Calculated properties

compound	space group	system	functional	remark	result
reaction Me-amd* → CH3NC(CH3)NCH2* + H* on Ni-terminated δ-Ni2Si(100) (axes b < a < c)	-	Me-amd: N,N'-dimethylacetamidinate	harmonic transition-state theory on RPBE//rev-vdW-DF2	-	log10 of the forward rate constant in s⁻¹ (200 °C) 4.5; log10 of the forward rate constant in s⁻¹ (300 °C) 6.0; log10 of the forward rate constant in s⁻¹ (400 °C) 7.1; log10 of the backward rate constant in s⁻¹ (300 °C, per site at unit coverages) 6.9
NiSi	Pmmn	with the a axis shorter than b	LAK	not checked against measurements	product ρλ of resistivity and mean free path (constant mean free path, along a) 14.9 ×10⁻¹⁶ Ω m²; product ρλ of resistivity and mean free path (constant mean free path, along b) 16.6 ×10⁻¹⁶ Ω m²; product ρλ of resistivity and mean free path (constant mean free path, along c) 11.4 ×10⁻¹⁶ Ω m²; product ρλ of resistivity and mean free path (constant mean free path, averaged over directions) 13.9 ×10⁻¹⁶ Ω m²
Ga-site Sn with added H close to the a-Al2O3/a-InGaZnO4 interface	-	0.6 angstroms inside the InGaZnO4 (amorphous) from interface 1	DFT-r2SCAN	one site in one model; shallow levels aren't counted	stable charge across the gap of amorphous InGaZnO4 2 e
Hf0.5Zr0.5O2:Ti (Pca2₁, Ti on 6.25% of cation sites)	-	(001) film, -1% biaxial strain, Hf15Zr15Ti2O64 SQS cell, homogeneous polarization switching with polar and spacer layers interchanged	HSE06 on r²SCAN+rVV10 geometries	not checked against measurements	switching barrier 59.1 meV per formula unit
gas-phase dissociative ionization e⁻ + SnCl2(py) → SnCl(py)⁺ + Cl + 2 e⁻	-	py: pyridine	r²SCAN-D4//ωB97X-D3(BJ)	not checked against measurements	thermochemical threshold energy at 0 K 9.91 eV
β-Si3N4(0001) with 6.0 OH and 6.0 NH per nm², carrying the product of Ru(dmbd)(CO)3 → Ru(dmbd)(CO)2* + CO	-	reaction Ru(dmbd)(CO)2* + H2 → Ru(dmbd)(CO)(H2)* + CO, 1.50 nm² supercell, gas pressure 10 Pa	transition-state theory on optB88-vdW//r²SCAN+rVV10	not checked against measurements; the adsorbed and transition states count from slightly different forms of the surface; the reference surface relaxed to a lower form; the slab has a lower form	log10 of the rate constant of the reaction from the adsorbed state in s⁻¹ (250 °C) -5.3
splitting of ZrF3-OZr(OH)3 (ZrO2 model cluster) at the Zr–O bond by H2O2 (its O–O bond remaining unbroken) under aqueous conditions	-	with 3 more explicit water molecules and 1 mol dm⁻³ etchant, entering group attaches to the metal first, not the most favourable route found	r²SCAN-D4/SMD//B3LYP-D4	this method missed its lab check; the metal has fewer neighbors than in many solids, so may react far more easily than its film; the metal may hold too few waters; ωB97M-V's barriers on metals are below measured ones; forms with a further bridge, which can be much lower, were left out	Gibbs energy barrier at 25 °C (largest rise from the reactants or any minimum reached first) 50.4 kJ/mol
otherwise chlorine-terminated Si(001)-2×1 surface	-	reaction BCl3(g) → BCl2* + Cl* (dissociative adsorption) at the two atoms of one dimer (bare Si and bare Si), slab area 2.36 nm² per cell	r²SCAN+rVV10	-	zero-point correction to the activation barrier (from the adsorbed state) -0.02 eV; zero-point correction to the transition-state energy (relative to the separated reactants) -0.01 eV; zero-point correction to the adsorption energy before reaction 0.01 eV; zero-point correction to the reaction energy (from the separated reactants to the product) 0.04 eV
Si-N bond breaking by aqueous N(CH3)4⁺/OH⁻ etchant in the Si nitride model cluster Si(NH2)2F-NHSiH3	-	3 more waters included explicitly, 1 mol dm⁻³ etchant with its components already associated, proceeds associatively	PBE0-D3(BJ)/SMD//B3LYP-D4	this method missed its lab check; probably overstates the barrier, as another protonated group would leave first; ωB97M-V's Si-N barriers are far below those from measured etch rates	Gibbs energy barrier at 25 °C (largest rise from the reactants or any minimum reached first, even off the path) 49.0 kJ/mol; log10 of the Eyring rate per bond in s⁻¹ (25 °C, 1 mol/L of preassociated etchant) 4.2
the reaction CH3CH2CH2C* → CH3CH2CHC* + H* on Ir(211)	-	-	rev-vdW-DF2	not checked against measurements	reaction energy (each species adsorbed separately) -0.31 eV
a free-standing (001) film of 2 cation layers cut from monoclinic (P21/c) Hf0.5Zr0.5O2	-	Hf and Zr in alternate planes, in-plane lattice relaxed, with areas as cut, bare	LDA on r²SCAN+rVV10 geometries	not checked against measurements	energy of the crystal that it was cut from relative to the bulk monoclinic (P21/c) phase 0.3 meV per cation
zinc-blende GaAs	F-43m	H on As's site	r²SCAN with HSE06 band edges	a further charge may be stable	highest stable charge 2 e; lowest stable charge -2 e